Computed values

At the LAK on r2SCAN geometries level, a Ga atom (bonded to 4 O at 1.82 to 1.96 Å) in amorphous In-Ga-O with In:Ga = 1:2 (defect-free, quenched sample 8) (remark: such values missed their lab check; a learned potential made the glass) shows a quadrupole coupling C_Q of ⁷¹Ga of 25.2 MHz.
According to DFT (r2SCAN), interstitially incorporated Ir in amorphous Si<sub>4</sub>O<sub>5</sub>N<sub>2</sub> (charge -1, mean over cells' lowest sites) (remark: this method missed its lab check; a learned potential made the glass) has a distance from Ir to its nearest atom of 1.99 Å.
At the r2SCAN-D4//ωB97X-D3(BJ) level, the gas-phase ion-pair formation e⁻ + SnH3(hmds) → SnH2(hmds)⁺ + H⁻ + e⁻ (hmds: bis(trimethylsilyl)amido) (remark: not checked against measurements) shows a thermochemical threshold energy at 0 K of 8.85 eV.
According to harmonic transition-state theory on optB88-vdW//rev-vdW-DF2, the cleavage of Al(CH<sub>3</sub>)<sub>2</sub>ClI* into Al(CH<sub>3</sub>)<sub>2</sub>I* and Cl* on Al/Cu-terminated η2-CuAl(001) (setting with b shortest and a longest) (remark: the same calculation in rev-vdW-DF2 missed its lab check on barriers) has a log10 of the forward rate constant in s⁻¹ (200 °C) of 5.7, a log10 of the forward rate constant in s⁻¹ (300 °C) of 6.9, a log10 of the forward rate constant in s⁻¹ (400 °C) of 7.7 and a log10 of the backward rate constant in s⁻¹ (300 °C, per site at unit coverages) of 5.4.
According to r2SCAN on r2SCAN+rVV10 geometries, a C atom (bonded to 3 H and N; C-N 1.45 Å; one of 2 alike) of intact adsorbed Hf(NEtMe)4 on fluorinated monoclinic HfO<sub>2</sub>(-111) surface (18.3 F/nm²) (coverage 0.76 per nm²) (remark: the surface is metastable, as it has a lower form; a bond of the surface opens) has a Bader charge of C (ground state) of 0.38 e, a Bader charge of C (with the core hole, counting its charge) of -0.76 e, an adsorbate's gain of Bader electrons with the core hole (which overstates the charge transfer) of 0.09 and a range of the initial-state C 1s shifts over the like atoms (highest less lowest) of 0.40 eV.
At the rev-vdW-DF2 level, COOH on PF<sub>3</sub>-precovered Ru(0001) (2.9 PF<sub>3</sub>/nm²) (1.02 nm² cell) shows a net Bader charge on the adsorbate of -0.36 e, a work function change on adsorption of 0.01 eV and a highest harmonic wavenumber of the adsorbate of 3569 cm-1.
At the DFT (r2SCAN) level, (O<sub>2</sub>)_i in amorphous In–Ga–Zn–O (In:Ga:Zn = 2:1:2) (mean over sites beside voids) (remark: a learned potential made the glass; not checked against measurements, and a related check on crystals missed) shows a transition level below conduction band (0/-2) of 0.25 eV, a transition level below conduction band (0/-1) of 0.32 eV and a transition level below conduction band (-1/-2) of 0.14 eV.
According to RPBE//rev-vdW-DF2, Rh(hfac)* → Rh(CF<sub>3</sub>C(O)CC(CF<sub>3</sub>)O)* + H* over Rh(100), hfac being hexafluoroacetylacetonate (hfac: hexafluoroacetylacetonate) (remark: a bond is so stretched that an adsorbate may be little more than its pieces; the barrier may be far too high, as the path may not begin at the reactant's lowest pose) has an activation barrier from the adsorbed reactant of 0.75 eV.